compound	system	method	remark	result
cleavage of the Ge–H bond in the SiGe cluster model GeH(SiH3)F-H by aqueous F⁻	3 additional explicit H₂O, etchant at 1 mol L⁻¹, associative reaction path	PBE0-D3(BJ)/SMD//B3LYP-D4	this method missed its lab check	Gibbs free energy of the reactant complex relative to the separated reactants at 25 °C 34.3 kJ/mol; free energy of activation from the separated reactants to the first transition state at 25 °C (Ge–O bond formation with 2 hydrogen transfers) 57.3 kJ/mol; G_rel of the intermediate (adduct, 25 °C, separated reactants as reference) 35.7 kJ/mol; Gibbs energy of the second transition state relative to the separated reactants (Ge-F forms, Ge-H breaks and 2 H transfers, 25 °C) 135.0 kJ/mol; relative Gibbs energy of the post-reaction complex (25 °C, separated reactants as zero) 6.6 kJ/mol
RuAl (CsCl prototype), Σ3 (112)[1-10] symmetric tilt GB, N interstitial	most favorable segregation site, 1 solute per 0.87 nm²	DFT-r2SCAN	the host has moments that may be an artifact	smallest N-Al spacing around the N solute 1.95 Å; smallest N-Ru spacing around the N solute 1.99 Å; Bader partial charge of the N impurity atom -1.64 e; volume of the Voronoi polyhedron around the N solute 8.1 Å3
clean (001) surface of C54-TiSi2	reaction Mo(CO)6 → Mo(CO)5* + CO* (with further changes of bonds), surface cell area 1.57 nm², p = 10 Pa	transition-state theory on optB88-vdW//r2SCAN+rVV10	r2SCAN+rVV10 missed its lab check on sticking probabilities; includes a rearrangement of the surface; other bonds change too; the adsorbed molecule has a nearly broken bond; the slab has a lower form	Arrhenius Ea of the reaction from the adsorbed state at 250 °C 0.40 eV; log10 of the forward rate constant from the adsorbed state (s⁻¹) at 250 °C 9.5; log10 of the gross forward rate per site in s⁻¹ at 250 °C, not corrected for the reverse reaction 4.2
amorphous In-Ga-Zn oxide (In:Ga:Zn = 5:1:3)	In atom (bonded to 5 O at 2.09 to 2.21 Å), defect-free, quenched sample 1	LAK on r2SCAN geometries	such values missed their lab check, which had only other elements; a learned potential made the glass	¹¹⁵In quadrupolar coupling constant C_Q 248 MHz